When Rh₃NiO₈ (space group Immm, orthorhombic) is calculated with r²SCAN, the maximum magnetic moment on an individual atom is 1.02 Bohr magnetons, the J_s is 0.35 T, the absolute spin polarisation at the Fermi level is 42 % and the energy gain of the FM state over the most stable alternative spin configuration is 5 meV per magnetic atom.
When the corundum-type Co₂O₃(011̄2) surface (spin-paired calculation) is calculated with r²SCAN+U, the ionisation energy is 6.31 eV.
We ran r²SCAN+rVV10 on YSr₂S₃ (space group P3̄m1, trigonal) and found that its formation energy is -2.40 eV per atom.
When Al₂YLuO₆ (space group Pmc2₁, orthorhombic) is calculated with HSE06, the calculated smallest valence-to-conduction band separation at the same k-point is 7.66 eV and the calculated fundamental gap including spin–orbit effects is 7.54 eV.
We ran r²SCAN on Ga2Ti43O22 (space group P3m1) and found that its formation energy is -1.93 eV per atom.
We ran r²SCAN on the RaBa₁₂O₂₀(001) surface (space group I4/mmm, tetragonal) and found that its ionization energy (IE) calculated with a semilocal XC functional is 2.54 eV and its electron affinity χ from a semilocal functional is 0.58 eV.
When Ni₃Ce₄N₇ (space group Immm, orthorhombic) is calculated with r²SCAN+rVV10, the formation energy is -1.17 eV per atom.
We ran r²SCAN+rVV10 on Mg5Sn3Si2P10 (space group I-4) and found that its bulk modulus K is 70 GPa.
When Bi₃Ca₁₃Se₄I₉ (space group R3, rhombohedral) is calculated with r²SCAN, the density ρ is 4.29 g cm⁻³, the decomposition energy ΔE_d (compound minus competing phases) is 48 meV per atom and the E_coh is 3.66 eV per atom.
When the InLa₃N₂(202̄1) surface (space group P6₃/mmc, hexagonal) is calculated with r²SCAN (remark: perhaps lowered by a distortion), the surface energy σ is 0.78 J/m².
We ran r²SCAN+rVV10 on Cs2In2Al (space group Immm) and found that its shear elastic modulus is 16 GPa and its E-modulus is 38 GPa.
When LiAs₃O₈ (space group P2₁/c, monoclinic) is calculated with r²SCAN+rVV10, the bulk modulus K is 187 GPa.
We ran r²SCAN on TlCoWTa (space group I4/mmm, tetragonal) and found that its maximum magnetic moment on an individual atom is 1.04 Bohr magnetons, its J_s is 0.00 T, its absolute spin polarisation at the Fermi level is 0.00 % and its energy gain of the FM state over the most stable alternative spin configuration is -7 meV per magnetic atom.
We ran r²SCAN+rVV10 on In₄CdAs₄Te (space group I4̄, tetragonal) and found that its density ρ is 5.64 g cm⁻³, its decomposition energy ΔE_d (compound minus competing phases) is 45 meV per atom and its E_coh is 3.01 eV per atom.
When PdGe₁₅O₃₂ (space group C2, monoclinic) is calculated with r²SCANh, the magnetic moment is 0.00 μB/atom.
We ran HSE06 on NiMg₂O₄ (space group P4₁22, tetragonal) and found that its calculated smallest valence-to-conduction band separation at the same k-point is 3.27 eV.
When the Mn₅Si₃B(112̄2) surface (space group P6₃/mcm, hexagonal) is calculated with RPBE (remark: on (11−22), next to Mn and Si), the RPBE activation energy for CO dissociation from the gas phase is 0.82 eV, the dissociation barrier of adsorbed CO (RPBE) is 2.30 eV and the DFT-RPBE transition state energy for dissociative chemisorption of CO is 0.82 eV.
We ran r²SCAN on Ti₂NaO₃ (space group P3̄m1, trigonal) and found that its bulk modulus K is 145 GPa.
We ran r²SCAN+U on Fe₁₄Ca₄O₂₅ (space group R32, rhombohedral) and found that its shear elastic modulus is 62 GPa and its E-modulus is 164 GPa.
When LiAgAu2Ti2O6 (space group Cmcm) is calculated with r²SCAN, the volume per atom is 12.2 Å³ per atom.
When SnNiF₄ (space group P1̄, triclinic) is calculated with r²SCAN+U, the volume per atom is 13.4 Å³ per atom.
When Ge₅Sb₂Te₅ (space group P3m1, trigonal) is calculated with r²SCAN, the calculated smallest valence-to-conduction band separation at the same k-point is 0.53 eV.
We ran HSE06 on CaCu2O4 (space group Pbcm) and found that its formation energy is -1.23 eV per atom.
We ran r²SCAN+rVV10 on PdAlTe2 (space group R-3m) and found that its volume per atom is 25.6 Å³ per atom.
When Hf₂B₃ (space group Cmcm, orthorhombic) is calculated with r²SCAN, the magnetic moment is 0.00 μB/atom.
We ran r²SCAN on Cu₅Pt₂₇ (space group Cmmm, orthorhombic) and found that its density ρ is 19.62 g cm⁻³, its decomposition energy ΔE_d (compound minus competing phases) is 3 meV per atom, its E_coh is 5.50 eV per atom and its electronic DOS g(E_F) is 1.15 per eV per atom.
We ran r²SCAN on the (112) surface of Mn2Ni4GaSn (space group P4/mmm) and found that its work function is 4.58 eV.
We ran r²SCAN+rVV10 on TiHfIn₂Ag₂S₈ (space group P222₁, orthorhombic) and found that its density ρ is 5.11 g cm⁻³, its decomposition energy ΔE_d (compound minus competing phases) is 14 meV per atom and its E_coh is 4.42 eV per atom.
When NiAsP (space group Cc, monoclinic) is calculated with r²SCAN, the density ρ is 5.63 g cm⁻³, the decomposition energy ΔE_d (compound minus competing phases) is 80 meV per atom and the E_coh is 3.91 eV per atom.
We ran r²SCAN on NiWSi (space group Pnma, orthorhombic) and found that its shear elastic modulus is 110 GPa and its E-modulus is 291 GPa.
We ran r²SCAN on the Sc₇PtPdBi₇Sr₁₆O₄₈(11̄0) surface (space group P1̄, triclinic) and found that its surface energy σ is 1.17 J/m².
When the (100) surface of Sc2Os (space group I4/mcm) is calculated with r²SCAN, the work function is 2.51 eV.